Simulation summary

- orthorhombic CaNb₃O₆ (calcium niobium oxide) [Immm, no. 71], (101) surface plane: RPBE adsorption energy of CO by RPBE -0.36 eV
- rhombohedral Mo₃Se₄ (molybdenum selenide) [R-3, no. 148], (10-11) surface plane: RPBE (remark: relaxed again to a volume 10% larger than its try's) adsorption energy of CO by RPBE -1.12 eV, adsorption energy of COOH by RPBE 0.09 eV, adsorption energy of CO less that of COOH by RPBE -1.21 eV